Relaxed structures from a DFT study of the aqueous cleavage of the Si-H bond of SiH2(GeH3)-H (a cluster model of SiGe) by acid hydrolysis with H3O⁺; 3 further explicit waters

They can include metastable forms and fragments. Learned potentials proposed many of the starting structures.

The reactants' complex (1 Ge, 15 H, 4 O and 1 Si atoms, charge +1, singlet), relaxed in B3LYP-D4 in a continuum of water:
21
pbc="F F F"
Ge -0.036 -1.85 0.738
Si 1.912 -0.877 1.726
H 3.135 -1.545 1.207
O -0.813 1.966 1.41
O 1.642 0.535 -1.778
O -0.625 1.578 -1.131
O -2.471 -0.103 -1.76
H -1.311 -1.085 1.15
H -0.19 -3.315 1.197
H 0.053 -1.84 -0.801
H 1.872 -1.05 3.202
H 1.997 0.573 1.423
H -1.057 1.122 1.827
H -3.356 0.298 -1.778
H 0.035 2.208 1.817
H 1.551 -0.431 -1.828
H 1.931 0.808 -2.664
H 0.275 1.161 -1.383
H -0.658 1.724 -0.119
H -1.365 0.916 -1.376
H -2.522 -0.795 -1.079

The products' complex (1 Ge, 15 H, 4 O and 1 Si atoms, charge +1, singlet), relaxed in B3LYP-D4 in a continuum of water:
21
pbc="F F F"
Ge -2.169 -0.807 -0.484
Si -1.568 1.455 -0.021
H 1.309 4.101 0.871
O 0.765 -2.524 1.559
O 1.705 -0.523 0.258
O 1.695 -1.214 -2.215
O 0.03 1.442 0.506
H -2.077 -1.669 0.791
H -3.624 -0.845 -0.993
H -1.255 -1.417 -1.564
H -1.679 2.308 -1.233
H -2.423 2.041 1.043
H 1.332 -1.313 0.796
H -0.206 -2.5 1.512
H 1.057 4.028 1.587
H 0.777 -1.249 -2.531
H 1.706 -0.784 -0.734
H 0.972 -2.496 2.508
H 2.137 -0.57 -2.793
H 0.448 2.281 0.767
H 1.067 0.257 0.368
